* Ac2ThSc3Bi4Sb2 in #12: r²SCAN shear modulus 33 GPa, E 84 GPa
* CoRhAl6 in #187: r²SCAN shear modulus 73 GPa, E 188 GPa
* titanium(III) oxide in #71: r²SCAN shear modulus 103 GPa, E 260 GPa [expt.: Ti2O3 (R-3c): shear modulus = 94.5 GPa]
* ScNbB4 in #191: r²SCAN shear modulus 244 GPa, E 549 GPa
* Ba2Gd2Cu2Ti2O11 in #26: r2SCAN+U shear modulus 74 GPa, E 188 GPa
* Cu2SiTe3 in #9: r²SCAN shear modulus 29 GPa, E 74 GPa
* AlB2-type vanadium diboride: r²SCAN shear modulus 256 GPa, E 597 GPa [expt.: Young's modulus = 510 GPa]
* BeH2 in P42/mnm: r²SCAN shear modulus 73 GPa, E 169 GPa
* La3YCr4O16 in P1: r2SCAN+U shear modulus 36 GPa, E 99 GPa
* NaBiO2 in C2/c: r2SCAN+rVV10 shear modulus 26 GPa, E 67 GPa
* V2Mo2O11 in #44: r2SCAN+rVV10 shear modulus 45 GPa, E 110 GPa
* Sc2Ti2N3 in C2/m: r²SCAN shear modulus 138 GPa, E 332 GPa